First-principles data

formula; space group; case; theory; remark; result
Sr3MgIrO6 (strontium magnesium iridium oxide); R-3c; -; DFT-r2SCAN; may be too low, without LO-TO splitting; phonon cutoff frequency 660 1/cm
Cs2Zr(IO3)6; R-3; I 3d core level, reference: PbI2, in space group 164; DFT-r2SCAN; -; "electron binding energy with the valence band edge E_v taken as zero 621.89 eV; core-level shift 4.19 eV; initial-state term of the binding energy shift ΔE_B 3.38 eV; BE shift due to core-hole screening 0.81 eV"
Cu2MgSiTeSe3; Cm; free carriers (electrons); r2SCAN+SOC; -; "600 K Seebeck coefficient when doped to 1e+18 carriers per cubic centimeter -371 μV K⁻¹; 600 K Seebeck coefficient when doped to 1e+19 carriers per cubic centimeter -192 μV K⁻¹; 600 K Seebeck coefficient when doped to 1e+20 carriers per cubic centimeter -100 μV K⁻¹"
BaMgB2O5; P21/c; at 300 K; DFT-r2SCAN; -; "lattice thermal conductivity 1.8 W/m-K; phonon thermal conductivity of the isotopically pure crystal 1.9 W/m-K; κ_ph with boundary scattering for 100 nm grains 1.5 W/m-K; lattice thermal diffusivity (D_lat) 0.86 mm²/s; C_V 2.14 MJ/(m³ K); anharmonic phonon line width in % of frequency (heat-capacity-weighted average) 2.8"
BaEu2PtO5 (barium europium platinum oxide); P-4b2; temperature: 300 K; DFT-r2SCAN; -; "median mean free path of heat carriers 6.1 nm; κ-weighted median phonon speed 2.2 km s⁻¹; median phonon scattering time for heat-carrying modes 3.3 ps"
YGaI (yttrium gallium iodide); P-3m1; free carriers (electrons); r2SCAN+SOC; The undoped crystal's own electrons and holes change the coefficient by 10 μV/K or more up to 10²⁰ per cm³ at 300 K, up to 10²¹ at 600 K and up to 10²¹ at 900 K, and the second set's often at heavier doping and lower temperature too. Those values hang on the overlap, and on giving electrons and holes the same relaxation time. r2SCAN can close a real gap. HSE06 gives these bands no gap; "900 K Seebeck coefficient when doped to 1e+18 carriers per cubic centimeter -75 μV K⁻¹; 900 K Seebeck coefficient when doped to 1e+19 carriers per cubic centimeter -75 μV K⁻¹; 900 K Seebeck coefficient when doped to 1e+20 carriers per cubic centimeter -76 μV K⁻¹; 900 K Seebeck coefficient when doped to 1e+21 carriers per cubic centimeter -63 μV K⁻¹"
HfGe2F8; C2/m; free carriers (electrons); HSE06+SOC; -; "highest power factor normalised by the relaxation time at 300 K 19 ×10¹⁰ W/(m K² s); highest power factor normalised by the relaxation time at 600 K 35 ×10¹⁰ W/(m K² s); highest power factor normalised by the relaxation time at 900 K 46 ×10¹⁰ W/(m K² s)"
K2CdPb; Cmcm; holes; r2SCAN+SOC; The undoped crystal's own electrons and holes change the coefficient by 10 μV/K or more up to 10¹⁸ per cm³ at 300 K, up to 10²⁰ at 600 K and up to 10²⁰ at 900 K, and the second set's often at heavier doping and lower temperature too. Those values, of which some even have their sign reversed, hang on the gap, and on giving electrons and holes the same relaxation time. r2SCAN usually makes a gap too narrow. HSE06 gives these bands a gap of 0.36 eV; "600 K Seebeck coefficient when doped to 1e+18 carriers per cubic centimeter -79 μV K⁻¹; 600 K Seebeck coefficient when doped to 1e+19 carriers per cubic centimeter -2 μV K⁻¹; 600 K Seebeck coefficient when doped to 1e+20 carriers per cubic centimeter 276 μV K⁻¹; 600 K Seebeck coefficient when doped to 1e+21 carriers per cubic centimeter 143 μV K⁻¹"